AgMg₂AlTe₄ (I4̄2m, #121), (110) face / r2SCAN / E_surf 0.4 J/m2